Calculated properties

La$_{4}$NiFe$_{3}$O$_{12}$ (P$\bar{1}$) by r2SCAN+U => occupation n_5d per La atom 1.1, E$_{F}$-referenced center of mass of the occupied La 5d partial DOS -3.43 eV, occupation n_4f per La atom 0.2, E$_{F}$-referenced center of mass of the occupied La 4f partial DOS -2.53 eV, occupation n_3d per Ni atom 8.1, E$_{F}$-referenced center of mass of the occupied Ni 3d partial DOS -3.64 eV
La$_{4}$Sn (Imma) by r²SCAN => occupation n_5p per Sn atom 2.8, E$_{F}$-referenced center of mass of the occupied Sn 5p partial DOS -2.02 eV
CsLiPbBr4 (P21/m) by r2SCAN+rVV10 => occupation n_5p per Cs atom 6.0, occupied Cs 5p band centre relative to the VBM -6.85 eV, occupation n_6s per Pb atom 2.0, occupied Pb 6s band centre relative to the VBM -6.36 eV, occupation n_6p per Pb atom 1.3, occupation n_4p per Br atom 5.6
Zr2TiNi2Pd2As4 (Pm) by r²SCAN => occupation n_4d per Zr atom 3.1, E$_{F}$-referenced center of mass of the occupied Zr 4d partial DOS -3.01 eV, occupation n_3d per Ti atom 2.9, E$_{F}$-referenced center of mass of the occupied Ti 3d partial DOS -2.30 eV, occupation n_3d per Ni atom 8.9, E$_{F}$-referenced center of mass of the occupied Ni 3d partial DOS -2.22 eV
TbFe4Al9Si6 (P42/nmc) by r²SCAN => occupation n_3p per Si atom 2.8, E$_{F}$-referenced center of mass of the occupied Si 3p partial DOS -4.51 eV
YMgNi2In4 (Amm2) by r²SCAN => occupation n_4d per Y atom 2.2, E$_{F}$-referenced center of mass of the occupied Y 4d partial DOS -2.36 eV, occupation n_3d per Ni atom 9.0, E$_{F}$-referenced center of mass of the occupied Ni 3d partial DOS -1.70 eV, occupation n_5s per In atom 1.1, E$_{F}$-referenced center of mass of the occupied In 5s partial DOS -5.99 eV
CsCeNiS$_{3}$ (Cmcm) by r2SCAN+rVV10 => occupation n_5p per Cs atom 6.0, occupied Cs 5p band centre relative to the VBM -8.44 eV, occupation n_5d per Ce atom 2.2, occupation n_4f per Ce atom 1.1, occupied Ce 4f band centre relative to the VBM -1.06 eV, occupation n_3d per Ni atom 8.6
Ba2AlSbS5 (Pnma) by r2SCAN+rVV10 => occupation n_5p per Ba atom 6.0, occupied Ba 5p band centre relative to the VBM -11.93 eV, occupation n_3p per Al atom 1.8, occupation n_5s per Sb atom 1.8, occupied Sb 5s band centre relative to the VBM -7.64 eV, occupation n_5p per Sb atom 2.4
Hf$_{4}$GaGe$_{7}$ (I$\bar{4}$m2) by r²SCAN => occupation n_4s per Ge atom 1.3, E$_{F}$-referenced center of mass of the occupied Ge 4s partial DOS -9.10 eV, occupation n_4p per Ge atom 2.7, E$_{F}$-referenced center of mass of the occupied Ge 4p partial DOS -3.86 eV
Sc$_{4}$CSe$_{2}$ (Cmmm) by r²SCAN => occupation n_3d per Sc atom 1.9, E$_{F}$-referenced center of mass of the occupied Sc 3d partial DOS -2.51 eV, occupation n_2p per C atom 3.5, E$_{F}$-referenced center of mass of the occupied C 2p partial DOS -2.72 eV, occupation n_4p per Se atom 4.7, E$_{F}$-referenced center of mass of the occupied Se 4p partial DOS -5.03 eV
KTl$_{2}$Rh$_{3}$F$_{12}$ (R$\bar{3}$m) by r²SCAN => occupation n_3p per K atom 6.0, occupied K 3p band centre relative to the VBM -11.49 eV, occupation n_6s per Tl atom 1.9, occupied Tl 6s band centre relative to the VBM -2.47 eV, occupation n_6p per Tl atom 0.4, occupied Tl 6p band centre relative to the VBM -3.64 eV
Ti6ZnSb (Pm-3) by r²SCAN => occupation n_3d per Ti atom 3.0, E$_{F}$-referenced center of mass of the occupied Ti 3d partial DOS -1.25 eV, occupation n_3d per Zn atom 9.9, E$_{F}$-referenced center of mass of the occupied Zn 3d partial DOS -7.00 eV, occupation n_5s per Sb atom 1.5, E$_{F}$-referenced center of mass of the occupied Sb 5s partial DOS -10.78 eV
Sr$_{2}$HgF$_{6}$ (Immm) by r²SCAN => occupation n_5d per Hg atom 10, occupied Hg 5d band centre relative to the VBM -3.25 eV, occupation n_2p per F atom 5.8, occupied F 2p band centre relative to the VBM -1.58 eV
KNaNbBr$_{6}$ (P$\bar{3}$1c) by r2SCAN+rVV10 => occupation n_3p per K atom 6.0, occupied K 3p band centre relative to the VBM -13.59 eV, occupation n_4d per Nb atom 3.6, occupation n_4p per Br atom 5.4, occupied Br 4p band centre relative to the VBM -3.10 eV
LiAc$_{2}$SbO$_{6}$ (C2/m) by r²SCAN => occupation n_6d per Ac atom 1.1, occupied Ac 6d band centre relative to the VBM -2.20 eV, occupation n_5f per Ac atom 0.4, occupied Ac 5f band centre relative to the VBM -1.91 eV, occupation n_5s per Sb atom 0.6, occupied Sb 5s band centre relative to the VBM -7.18 eV
ZnAs (Cm) by r²SCAN => occupation n_3d per Zn atom 10, E$_{F}$-referenced center of mass of the occupied Zn 3d partial DOS -7.37 eV, occupation n_4s per As atom 1.8, E$_{F}$-referenced center of mass of the occupied As 4s partial DOS -11.06 eV, occupation n_4p per As atom 4.2, E$_{F}$-referenced center of mass of the occupied As 4p partial DOS -3.11 eV